First-principles data

BEEF-vdW gives the (100) SnInMg2Sr surface in I4mm, tetragonal (9.3 Å slab) (remark: doubtful: it includes the strain energy of another functional's geometry) a surface energy σ of 0.77 J/m².

HSE06 predicts that Ga-site Al in Ga2Os in Fddd, orthorhombic (1 of 24 replaced) has a calculated largest Eg near the Fermi energy of 1.239 eV and a calculated gap between the highest occupied and lowest unoccupied levels of 1.239 eV.

r2SCAN predicts that AgZnPd10 in C2/m, monoclinic has an average bond length from Zn to its 12 closest atoms of 2.736 Å and an average bond length from Ag to its 12 closest atoms of 2.795 Å.

PBEsol gives Sn2IrRhCa in P4/nmm, tetragonal an atomic volume of 21.1 Å³ per atom.

HSE06 gives Pb-site Bi in galena (PbS) in Fm-3m, cubic (1 of 16 replaced) a calculated largest Eg near the Fermi energy of 0.679 eV and a calculated gap between the highest occupied and lowest unoccupied levels of 0.000 eV. When undoped PbS (Fm-3m) is measured, the band gap is 0.4 eV (298 K).

SevenNet-l3i5 (machine-learned potential) gives Cu12AlLi3 in Im-3m, cubic a transverse elastic wave velocity in the polycrystal of 2.187 km/s and an elastic-constant Debye temperature TD of 319.0 K.

r2SCAN gives Ni2CeSi2 in I4/mmm, tetragonal an average DOS within approximately ±0.4 eV of the Fermi level of 1.368 states/eV per atom.

PBEsol predicts that a neutral missing O atom (next to 2 Cd, 2 Mg and 2 Zn) in ZnCdMg6O8 in Cmmm, orthorhombic (32-atom supercell, referenced to the pure elements) has a ΔEf of 3.78 eV.